DFT results

formula  symmetry  theory  result  expt.
Ce3As2N2  #12  r2SCAN  density 6.80 g cm⁻³; ΔE vs. competing phases 19 meV/atom; E_coh 5.47 eV atom⁻¹  -
Rh2Ru3FeTi2B2  #10  r2SCAN  density 9.11 g cm⁻³; ΔE vs. competing phases 16 meV/atom; E_coh 6.22 eV atom⁻¹; total DOS at the Fermi energy 0.35 per eV per atom  -
Ga4Co8Fe3Hf  #166  r2SCAN  density 9.53 g cm⁻³; ΔE vs. competing phases 34 meV/atom; E_coh 4.62 eV atom⁻¹; total DOS at the Fermi energy 0.41 per eV per atom  -
LaNiO4  #2  r2SCAN+U  density 5.62 g cm⁻³; ΔE vs. competing phases 169 meV/atom  -
B1 SrO  -  r2SCAN  density 5.01 g cm⁻³; ΔE vs. competing phases -830 meV/atom; E_coh 5.29 eV atom⁻¹  density 5.009 g/cm³ (rock salt, 298 K, X-ray density), cohesive energy 1002 kJ/mol (heats of formation)
MnCo7  Fm-3m  r2SCAN  density 8.70 g cm⁻³; ΔE vs. competing phases 58 meV/atom; E_coh 4.54 eV atom⁻¹; total DOS at the Fermi energy 0.69 per eV per atom  -
CaGeTe2  #166  r2SCAN+rVV10  density 5.19 g cm⁻³; ΔE vs. competing phases 101 meV/atom; E_coh 3.72 eV atom⁻¹  -
FeAl2O4  I41/amd  r2SCAN+U  density 4.26 g cm⁻³; ΔE vs. competing phases -7 meV/atom  FeAl2O4 (spinel, Fd-3m): density 4.28 g/cm³ (298 K, X-ray)